Simulation summary

Compound  Space group  System  Theory  Result
Ta2W  -  thin (110)-oriented layer, t_film ≈ 9 Å, surface ∥ parent {611}_cubic  DFT (r2SCAN)  near-Fermi-level density of states (DOS, window half-width ≈ 0.2 eV) 0.895 states/eV per atom
TlMnCl3 (010) surface  Pnma, no. 62  7.5 Å thick layer  hybrid DFT (HSE06)  ionization potential 7.20 eV